Simulation summary

formula	symmetry	theory	remark	result
Cr3AlC2	P63/mmc	r²SCAN, for the best-conducting or the mean polarisation	above a zero of ε1 at 1.63 eV that is too damped to count	energy of the lowest plasmon for the best-conducting or the mean polarisation 12.92 eV
PrMgSn	I4/mmm	r²SCAN	-	shear modulus 39 GPa; Young's modulus 96 GPa
GeP2S6	R3	HSE	-	complexity factor of the holes in HSE06 10.0; hole mass in HSE06, in the lightest direction 1.42 mₑ; hole mass in HSE06, in the heaviest direction 4.41 mₑ; least vertical distance from the holes' band to the next, near its edge, in HSE06 0.02 eV; assured complexity factor of the holes in HSE06 7.2; assured density-of-states mass of the holes in HSE06 6.63 mₑ
Ag5InSn	C2/c	r²SCAN	-	formation energy 0.01 eV per atom